First-principles data

We ran PET-OMat-S (machine-learned potential) on Cd5ZnP2BiAs (space group Amm2) and found that its Debye temperature from elastic constants is 167.4 K.
We ran PBEsol on HfZrTiSiO8 (space group P2) and found that its Debye temperature from elastic constants is 495.4 K.
When NaLiTaNbO6 (space group R3) is calculated with SevenNet-0 (machine-learned potential), the Debye temperature from elastic constants is 434.4 K.
When CaSn3Te4 (space group Pm-3m) is calculated with PBEsol (remark: doubtful), the Debye temperature from elastic constants is 217.1 K.